one adsorbed Fe atom on an Mo(211) substrate by r2SCAN+rVV10 (remark: the slab's magnetism may be an artefact) => distance to the nearest Mo atom (at its lowest site) 2.43 Å, height above the clean surface's outermost atom (at its lowest site) 1.14 Å, Bader charge (at its lowest site) -0.07 e, magnitude of its Hirshfeld spin moment (at its lowest site) 3.12 μB